Q: What does r2SCAN molecular dynamics give for the O primary knock-on atom (PKA) in HfO2 (baddeleyite-type monoclinic phase, a < b < c, β = 99°, 3 Hf neighbours, 192 atoms at 0 K, PKA launched ≈3° from [-100], at 59° to the closest bond vector, impact parameter 1.0 Å to the Hf atom 3.4 Å along the path) (remark: this method missed its lab check in oxides; the pseudopotentials are a few % off in the closest collision; from the kinematics of one head-on collision with a free atom)?
A: The minimum incident H ion energy to transfer the threshold displacement energy (any surviving defect) is 184 eV, the minimum incident He ion energy to transfer the threshold displacement energy (any surviving defect) is 64.0 eV, the minimum incident B ion energy to transfer the threshold displacement energy (any surviving defect) is 42.6 eV, the minimum incident F ion energy to transfer the threshold displacement energy (any surviving defect) is 41.3 eV, the minimum incident Ar ion energy to transfer the threshold displacement energy (any surviving defect) is 50.2 eV and the minimum incident As ion energy to transfer the threshold displacement energy (any surviving defect) is 70.7 eV.

Task: estimate the r2SCAN molecular dynamics result for the Te primary knock-on atom (PKA) in Sb2Te3 (tetradymite, CN = 6 (Sb), 140-atom cell, T = 0 K, r2SCAN+rVV10 cell parameters, knock-on direction ≈3° off [0001] and 48° off the line to a bonded neighbour, straight path missing the Sb atom 2.1 Å ahead by 2.4 Å) (remark: not checked against measurements; from the kinematics of one head-on collision with a free atom).
Answer: minimum incident H ion energy to transfer the threshold displacement energy (any surviving defect) 334 eV, minimum incident He ion energy to transfer the threshold displacement energy (any surviving defect) 88.2 eV, minimum incident B ion energy to transfer the threshold displacement energy (any surviving defect) 36.1 eV, minimum incident F ion energy to transfer the threshold displacement energy (any surviving defect) 23.0 eV, minimum incident Ar ion energy to transfer the threshold displacement energy (any surviving defect) 14.3 eV and minimum incident As ion energy to transfer the threshold displacement energy (any surviving defect) 11.2 eV